Calculated properties

DFT (r2SCAN) gives an O vacancy with added F near the Al2O3/4H-SiC(0001) interface (0.8 Å into the amorphous Al2O3 from interface 1, the Si face, (0001), of 4H-SiC against Al2O3) (remark: one site in one model; includes a wider rearrangement of the stack; not checked against measurements) a binding energy (positive if bound) relative to interstitial F 2.8 Å into the amorphous Al2O3 (Fermi level at mid-gap of 4H-SiC) of 1.42 eV and a binding energy (positive if bound) relative to interstitial F 2.8 Å into the amorphous Al2O3 (Fermi level at the CBM of 4H-SiC) of -1.15 eV.